First-principles data

r2SCAN predicts that Mn incorporated on the vanadium sublattice (Mn_V) in Cr3V in P4/mmm (1/8 substitution) has a lattice parameter along the a axis of 4.038 angstrom, a cell length c of 2.855 angstrom, a mean distance between the dopant and its 8 nearest neighbours of 2.448 angstrom and a relative variation of the volume per atom of -0.581 %.
r2SCAN gives the ordered In0.5Ga0.5S(100) surface in C2/c (t_film = 11.7 Å) an IP of 5.13 eV.